First-principles data

Ba2CuZn (space group R3m), at 1.5 GPa | SevenNet-l3i5 (machine-learned potential) | lowest optical phonon at the zone centre (negative if imaginary): 50.00 cm⁻¹
WVTiC3 (space group P-6, #174) | DFT (r2SCAN) | lowest optical phonon at the zone centre (negative if imaginary): 155.1 cm⁻¹